| compound | symmetry | functional | result |
|---|---|---|---|
| Ba3Sr3Sb2P4 | P-62m | r2SCAN+rVV10 | closest P–P contact distance 2.31 Å; closest Sb–Sb contact distance 2.85 Å; minimum Sr–P interatomic distance 3.06 Å; minimum Ba–P interatomic distance 3.38 Å |
| TlAg2CaF8 | P2/m | r²SCAN | minimum Ag–F interatomic distance 2.20 Å; minimum Tl–F interatomic distance 2.20 Å; minimum Ca–F interatomic distance 2.33 Å |
| NdAg2In | Fm-3m | r²SCAN | minimum Ag–In interatomic distance 3.07 Å; minimum Nd–Ag interatomic distance 3.07 Å |
| beta-In(IO3)3 | - | r2SCAN+rVV10 | minimum I–O interatomic distance 1.81 Å; minimum In–O interatomic distance 2.14 Å |
| C13H18ClNO | P-1 | r2SCAN+rVV10 | minimum C–H interatomic distance 1.08 Å; minimum C–O interatomic distance 1.22 Å; minimum C–N interatomic distance 1.38 Å; closest C–C contact distance 1.39 Å; minimum N–Cl interatomic distance 1.74 Å |
| CaCoB4 | Pbam | r²SCAN | closest B–B contact distance 1.68 Å; minimum Co–B interatomic distance 2.15 Å; minimum Ca–B interatomic distance 2.57 Å |
| Cu3Ag | C2/m | r²SCAN | closest Cu–Cu contact distance 2.49 Å; minimum Cu–Ag interatomic distance 2.65 Å |
| Eu2LuNbO6 | P21/c | r²SCAN | minimum Nb–O interatomic distance 2.01 Å; minimum Lu–O interatomic distance 2.20 Å; minimum Eu–O interatomic distance 2.45 Å |
| Ca3PaPu2N6 | C2/m | r²SCAN | minimum Pa–N interatomic distance 2.32 Å; minimum Pu–N interatomic distance 2.41 Å; minimum Ca–N interatomic distance 2.55 Å |
| MnZrO4 | P2/c | r2SCAN+U | minimum Mn–O interatomic distance 1.84 Å; minimum Zr–O interatomic distance 2.05 Å |
| CePd2Si2 | I4/mmm | r²SCAN | closest Si–Si contact distance 2.36 Å; minimum Pd–Si interatomic distance 2.48 Å; minimum Ce–Si interatomic distance 3.22 Å |
| TiCoP | P21/m | r²SCAN | minimum Co–P interatomic distance 2.24 Å; minimum Ti–P interatomic distance 2.46 Å |
| Y6Cu2Au | Immm | r²SCAN | closest Cu–Cu contact distance 2.36 Å; minimum Y–Cu interatomic distance 2.78 Å; minimum Y–Au interatomic distance 3.03 Å |
| Ba3SrGa | P42/mnm | r²SCAN | closest Ga–Ga contact distance 2.60 Å; minimum Ba–Ga interatomic distance 3.48 Å; minimum Sr–Ga interatomic distance 3.55 Å |
| Cs2BeHfSe4 | Fddd | r2SCAN+rVV10 | minimum Be–Se interatomic distance 2.31 Å; minimum Hf–Se interatomic distance 2.48 Å; minimum Cs–Se interatomic distance 3.63 Å |
| La3Pd3Sb4 | I-43d | r2SCAN+rVV10 | minimum Pd–Sb interatomic distance 2.78 Å; minimum La–Pd interatomic distance 3.06 Å |
| LaAg2F6 | C2/m | r²SCAN | minimum Ag–F interatomic distance 2.13 Å; minimum La–F interatomic distance 2.52 Å |
| ScNiSi2 | Immm | r²SCAN | minimum Ni–Si interatomic distance 2.23 Å; minimum Sc–Si interatomic distance 2.73 Å; minimum Sc–Ni interatomic distance 2.92 Å |
| Li2(N2H4)(BH4)2 | P212121 | r2SCAN+rVV10 | minimum N–H interatomic distance 1.02 Å; minimum B–H interatomic distance 1.21 Å; minimum Li–H interatomic distance 1.94 Å |
| Ce5AsS4 | I4/mmm | r²SCAN | minimum Ce–S interatomic distance 2.88 Å; minimum Ce–As interatomic distance 2.94 Å |
| Ba2Zn2SnGe | P-6m2 | r²SCAN | minimum Zn–Ge interatomic distance 2.63 Å; minimum Zn–Sn interatomic distance 2.63 Å; minimum Ba–Zn interatomic distance 3.55 Å |
| LaYGa2O6 | Pmc21 | r²SCAN | minimum Ga–O interatomic distance 1.95 Å; minimum Y–O interatomic distance 2.27 Å; minimum La–O interatomic distance 2.37 Å |
| Cs2CaBr3Cl | Immm | r2SCAN+rVV10 | minimum Ca–Cl interatomic distance 2.67 Å; minimum Ca–Br interatomic distance 2.80 Å; minimum Cs–Br interatomic distance 3.56 Å |
| Sc5RuAl2 | Pbam | r²SCAN | minimum Sc–Ru interatomic distance 2.63 Å; minimum Sc–Al interatomic distance 2.88 Å |
| SrRuOsO6 | P312 | r²SCAN | minimum Os–O interatomic distance 1.94 Å; minimum Ru–O interatomic distance 1.96 Å; minimum Sr–O interatomic distance 2.53 Å |
| Zr4ZnP | P4/mcc | r²SCAN | closest P–P contact distance 2.71 Å; closest Zn–Zn contact distance 2.71 Å; minimum Zr–P interatomic distance 2.76 Å |
| Ba3(BO3)2 | Pnnm | r²SCAN | minimum B–O interatomic distance 1.38 Å; minimum Ba–O interatomic distance 2.62 Å |
| Ta2Ni3Si | P63/mmc | r²SCAN | minimum Ni–Si interatomic distance 2.37 Å; minimum Ta–Ni interatomic distance 2.75 Å |
| C7H6Cl2OS | P212121 | r2SCAN+rVV10 | minimum C–H interatomic distance 1.08 Å; closest C–C contact distance 1.39 Å; minimum O–S interatomic distance 1.49 Å; minimum C–Cl interatomic distance 1.73 Å |
| In3Ga2Sn3 | Immm | r²SCAN | minimum Ga–Sn interatomic distance 3.04 Å; minimum In–Ga interatomic distance 3.06 Å; closest In–In contact distance 3.27 Å; minimum In–Sn interatomic distance 3.33 Å |
| BiCrTe2 | R-3m | r2SCAN+rVV10 | minimum Cr–Te interatomic distance 2.69 Å; minimum Bi–Te interatomic distance 3.10 Å |
| MnInMoF6 | P-31c | r2SCAN+U | minimum Mo–F interatomic distance 2.07 Å; minimum Mn–F interatomic distance 2.13 Å; minimum In–F interatomic distance 2.74 Å |